Calculated properties

InGaZnO4 in a low-density amorphous state at 5.24 g/cm³, Ga atom (bonded to 4 O; 3.69 Å from the defect) at an O vacancy (charge 0; the missing O was bonded to 2 Ga and 1 Zn; nearest metals Ga at 1.5 Å, Ga at 1.6 Å, Zn at 1.9 Å, Zn at 3.1 Å and Ga at 3.7 Å) | HSE06 on r2SCAN geometries (remark: such values missed their lab check; a learned potential made the glass) | ⁷¹Ga quadrupole coupling C_Q (eQV_zz/h) -13.0 MHz